Computed values

formula, space group, system, theory, remark, energy relative to the P63mc (form 1) structure [meV/atom]
6H-SiC, -, "initially P63mc, polymorph 2", PBE+D3(BJ), -, -0.07
ZnS, P63/mmc, -, rev-vdW-DF2, doubtful: it includes the strain energy of another functional's geometry, 301.0